Calculations on the Ag_Zn-Si_Zn complex in ZnO (charge +2, spin 1/2, about C1 symmetry, nucleus: Zn with 4 O at 1.94 to 2.13 Å, 3.39 Å from the atom with the most spin) with r²SCAN on HSE06 geometries yield a ⁶⁷Zn quadrupolar coupling constant CQ of 20.6 MHz and a Voronoi spin population of the atom of 0.007 electrons.